Computed values

HSEsol run on cubic TlLaSe2 [Fm-3m] finished: computed direct band gap = 1.62 eV, density ρ = 8.16 g/cc
HSE06 run on cubic SrYb3O4 [Pm-3m] finished: computed direct band gap = 1.04 eV
HSE06 run on triclinic Cs2C7N10 [P1] finished: computed direct band gap = 3.34 eV
r2SCAN run on K3LaF6 [P-3m1] finished: computed direct band gap = 5.91 eV
r2SCAN+U+rVV10 run on triclinic Na2MnF5 [P-1] finished: computed direct band gap = 2.03 eV
r2SCANh run on α-MnS [Fm-3m] finished: computed direct band gap = 3.29 eV, density ρ = 4.13 g/cc; vs experiment: density = 4 g/cm³ (α, cubic, 298 K)
HSE06 run on rhombohedral KNaTa2O6 [R3] finished: computed direct band gap = 6.30 eV
HSE06 run on tetragonal BaSrSF2 [P4/nmm] finished: computed direct band gap = 4.34 eV
PBE run on NaSnO(AsO4) [C2/c] finished: computed direct band gap = 2.08 eV
HSE06 run on orthorhombic CsVTeO6 [Imma] finished: computed direct band gap = 2.89 eV
HSE06 run on monoclinic Na(HF)2F·H2O [C2/m] finished: computed direct band gap = 7.97 eV
PBE run on TiNb3O6 [R-3] finished: computed direct band gap = 0.71 eV
r2SCAN run on rhombohedral BeB2N2 [R-3m] finished: computed direct band gap = 5.58 eV
HSE06 run on rhombohedral LiLuO2 [R-3m] finished: computed direct band gap = 6.30 eV
HSE06 run on tetragonal Cs2In2ClF5 [I4mm] finished: computed direct band gap = 4.41 eV
HSE06 run on orthorhombic AlOI (aluminum oxyiodide) [Pmmn] finished: computed direct band gap = 3.09 eV, computed energy gap including spin-orbit interaction = 3.07 eV